Task: estimate the RPBE result for the (1 1 0) facet of MoReS<sub>2</sub>Te<sub>2</sub> (Imm2, no. 44) (15.0 Å film) (remark: doubtful: it includes the strain energy of another functional's geometry).
Answer: surface formation energy 0.29 J m-2

Task: estimate the EAM (force field) result for the (010) surface of Pt3Au2Ag (Amm2) (4.2 Å film).
Answer: surface formation energy 1.82 J m-2

Q: What does SevenNet-l3i5 (machine-learned potential) give for the (10-10) facet of hcp Ag (P6<sub>3</sub>/mmc, no. 194) (4.9 Å film)?
A: The surface formation energy is 0.72 J m-2.
As measured, Ag (Fm-3m) has a mean surface energy of 1.14 J/m² (crystal-vapor).

Q: What does RPBE give for the (0 0 1) facet of BaS<sub>2</sub> (Cmcm, no. 63) (15.0 Å film) (remark: doubtful: it includes the strain energy of another functional's geometry)?
A: The surface formation energy is 0.24 J m-2.